formula & symmetry & system & method & magnetic moment [μB per atom] \\
\hline
Cs$_2$VI$_5$Br & I4mm, no. 107 & - & HSE06 & 0.11 \\
1T-VTe2 & P-3m1 & spins alternating (10-10) planes & HSE06+D3(BJ) & 0.00 \\